crystal & symmetry & theory & remark & formation energy [eV/atom] \\
\hline
As1 Cl6 Mg1 Rb1 & P312 & PET-OMat-S (machine-learned potential) & - & -1.56 \\
Co1 Si1 Y1 & P4/nmm & HSE06 & doubtful: it relaxed to a cell whose proportions differ from the given one's by over 8% & -0.79 \\
Cd2 Ga2 S5 & P-3m1 & optB88-vdW & - & -0.73 \\
Cu1 Ti1 Zr2 & P42/mmc & HSE06 & doubtful: it includes the strain energy of another functional's geometry & 0.09 \\
SiC3 & P31m & PBEsol & - & 0.29 \\
Nb1 S2 Se4 Sn2 & P3m1 & rSCAN & doubtful: it includes the strain energy of another functional's geometry & -0.59 \\
Mo2 S5 Se1 V1 & P3m1 & r²SCAN & doubtful: it includes the strain energy of another functional's geometry & -0.97 \\
In2 N3 Sc1 & Imm2 & vdW-DF & doubtful: it includes the strain energy of another functional's geometry & -0.63 \\
As2 Lu1 P1 & Pm & HSE06 & doubtful: it includes the strain energy of another functional's geometry & -0.78 \\
Br2 H1 Y1 & P63/mmc & r2SCAN+rVV10 & - & -1.92 \\
HgSb2Se2Cl2 & C2/m & r2SCAN+D3(BJ) & doubtful: it includes the strain energy of another functional's geometry & -0.51 \\
CsInBr3 & Imm2 & r²SCAN & - & -1.54 \\
Ba2TiPbO6 & Fm-3m & mBEEF & - & -2.65 \\
ordered Hg0.75Zn0.25Se0.25S0.5Te0.25 & Cm & optPBE-vdW & - & -0.25 \\
Fe3 Ga2 In1 Nb3 Ni3 & Imm2 & r²SCAN & - & -0.17 \\
ordered RbTa0.5Nb0.5S3 & Imm2 & PBEsol & - & -1.03 \\